The reaction HCl(g) → HCl(surface, split or whole) on pristine InP(110) after adsorption of 2.0 HCl/nm² (surface area of 1.47 nm² per cell) was studied in RPBE//r²SCAN+rVV10 (remark: r2SCAN+rVV10 missed its lab check on metals), where its avg. reaction energy, zero to current coverage equals -1.09 eV and its average reaction energy from 0.7 per nm² to this coverage equals -1.13 eV.
Within ωB97M-V//ωB97X-D3(BJ), the breakup of the free negative ion GaFBr<sub>2</sub>⁻ into GaBr<sub>2</sub>⁻ and F fragments (remark: not checked against measurements) is found to have a fragmentation energy at 0 K of 3.88 eV.
Within r²SCAN+rVV10//rev-vdW-DF2, SiHI3 adsorbed on Si-terminated ZrSi2(021) (axes c < a < b) (remark: the same calculation in rev-vdW-DF2 missed its lab check on binding energies; some starts fell apart, so it may be short-lived) is found to have a Gibbs free energy change on adsorption (harmonic) at 200 °C and 10 Pa of 0.61 eV, a Gibbs free energy change on adsorption (harmonic) at 300 °C and 10 Pa of 0.88 eV and a Gibbs free energy change on adsorption (harmonic) at 400 °C and 10 Pa of 1.14 eV.
Within optB88-vdW//rev-vdW-DF2, Ru(cyclo[C(CH(CH3)2)CHCHC(CH2)CHCH])(tmm) adsorbed on Ru(0001) (tmm: trimethylenemethane) (remark: the same calculation in rev-vdW-DF2 missed its lab check) is found to have a formation energy with Ru(s), CH<sub>4</sub>(g) and H<sub>2</sub>(g) as reference states of 10.20 eV.
Within r2SCAN, a free-standing [111] nanowire (d = 0.59 nm) of Al [Fm-3m, #225] (12-atom repeat unit, axial transport at 300 K) (remark: not checked against measurements; partly reconstructed from the ideal cut; gapped, so only thermal carriers conduct and the value is very unsure) is found to have a G<sub>ball</sub> of 0.0023 G₀, an area-normalized ballistic conductance of 0.0006 ×10¹⁵ S/m², a ballistic conductance per area normalized to the bulk value of 0.0005 and a conductivity relative to bulk at the same constant relaxation time of 0.0001.
The reaction F* + BuSH → SBu* + HF (BuSH = butanethiol) on TiN(111) fully covered by F atoms sitting where the next N layer would be (0.93 nm² periodic slab, gas held at 10 Pa) was studied in transition-state theory on optB88-vdW//r²SCAN+rVV10 (remark: not checked against measurements), where its E<sub>a</sub>,des of the gaseous product at 250 °C (Arrhenius) equals 0.25 eV and its common logarithm of k<sub>des</sub> in s⁻¹ for the volatile product at 250 °C equals 12.3.
oxygen vacancy occupied by two hydrogen atoms in low-density amorphous InGaZnO<sub>4</sub> (4.75 g/cm³) (site-averaged) was studied in HSE06 (remark: a learned potential made the glass; not checked against measurements; a larger cell would probably lower r2SCAN's barrier at some sites), where its minimum elementary-step reaction barrier from two metal-coordinated H to H<sub>2</sub> (defect charge 0) equals 1.32 eV and its lowest energy barrier for converting two metal-bonded hydrogen atoms into one metal-bonded hydrogen and a hydroxyl group in a single hop (charge state 0) equals 1.38 eV.
A Zn atom (bonded to 6 O; 3.32 Å from the defect) at interstitial H (charge -1; as H on metal; nearest metals Zn at 1.6 Å, Ga at 2.6 Å, Ga at 2.7 Å, Ga at 3.1 Å and Ga at 3.1 Å) in a-In–Ga–Zn–O with cation ratio In:Ga:Zn = 2:3:1 was studied in LAK on r²SCAN geometries (remark: such values missed their lab check; a learned potential made the glass; usually not the lowest form at this charge), where its ⁶⁷Zn quadrupolar coupling constant C_Q equals 23.3 MHz.
the gas-phase dissociation Mo(C4H6)⁺ → Mo + 1,3-C4H6⁺ (ligand: butadiene) was studied in ωB97M-V//ωB97X-D3(BJ) (remark: not checked against measurements), where its fragmentation energy at 0 K equals 4.22 eV.
Within transition-state theory on rev-vdW-DF2//r²SCAN+rVV10, the etch step (*Si)2(*SiCl)SiCl + HCl(g) → (*Si)2SiCl2 + *SiHCl (HCl breaking the Si-Si dimer bond; biaxially strained by -2%) on Si(100)-(2×1):Cl with one Cl per dimer atom (simulation cell of 1.14 nm²) (remark: r2SCAN+rVV10 missed its lab check on barriers) is found to have a common logarithm of the rate in s⁻¹ per empty site for crossing the barrier from the gas at 1 Torr and 25 °C of -22.9, a common logarithm of the rate in s⁻¹ per empty site for crossing the barrier from the gas at 1 Torr and 250 °C of -12.0, a common logarithm of the rate in s⁻¹ per empty site for crossing the barrier from the gas at 1 Torr and 600 °C of -6.1, a log10 of the rate constant in s⁻¹ for passage from the adsorbed state through the TS at 25 °C of -16.7 and a log10 of the rate constant in s⁻¹ for passage from the adsorbed state through the TS at 250 °C of -5.1.
the He–Lu pair (neutral atoms, isolated) (energetically lowest electronic state obtained) was studied in scalar-relativistic r²SCAN, where its E<sub>HOMO</sub> at R = 0.1 Å equals -4.25 eV, its E<sub>HOMO</sub> at R = 0.125 Å equals -4.25 eV, its E<sub>HOMO</sub> at R = 0.15 Å equals -4.23 eV, its E<sub>HOMO</sub> at R = 0.2 Å equals -4.22 eV, its E<sub>HOMO</sub> at R = 0.25 Å equals -4.27 eV and its E<sub>HOMO</sub> at R = 0.3 Å equals -4.37 eV.
the reactant complex of the gas-phase ligand exchange Ni(CH2CHCH2)Cp + Al(CH3)3 → Ni(CH3)Cp + Al(CH2CHCH2)(CH3)2 (singlet state) was studied in PBE0-D3(BJ)//ωB97X-D3(BJ) (remark: not checked against measurements), where its ΔH(298 K) relative to separated reactants equals -26.6 kJ mol⁻¹.
Within r2SCAN, the Σ11 (332)[1-10] symmetric tilt grain boundary in bcc W (remark: this method missed its lab check) is found to have a γ<sub>GB</sub> of 2.578 J m⁻² and an area-normalized excess volume of 0.26 Å.
Within PBEsol, polar orthorhombic (Pca21) Hf0.5Zr0.5O2 ((001) film at -2% biaxial strain, one quasi-random Hf16Zr16O64 cell, uniform polarization reversal with the polar and spacer layers swapping roles) (remark: the same calculation in r2SCAN+rVV10 missed its lab check; real films switch at far lower fields) is found to have a homogeneous-switching coercive field from the path's steepest slope, forward of 15.6 MV/cm and an intrinsic switching field from the maximum slope of the energy path, backward of 15.5 MV/cm.
An In atom (bonded to 5 O; to 6 O without the defect; 2.37 Å from the defect) at an O vacancy holding one H (charge +1; as H on metal; the missing O was bonded to 3 In and 1 Ga; nearest metals Ga at 1.9 Å, In at 2.2 Å, In at 2.4 Å, In at 2.5 Å and Ga at 3.4 Å) in a-In–Ga–Zn–O with cation ratio In:Ga:Zn = 2:1:2 was studied in HSE06 on r²SCAN geometries (remark: such values missed their lab check, which had only other elements; a learned potential made the glass; the sign means little, as η is near 1), where its ¹¹⁵In quadrupolar coupling constant C_Q equals 127 MHz.
the formation of the SbFBr⁺/Br⁻ ion pair in electron collisions with free SbFBr<sub>2</sub> molecules was studied in PBE0-D3(BJ)//ωB97X-D3(BJ) (remark: not checked against measurements), where its 0 K thermochemical threshold energy equals 8.00 eV.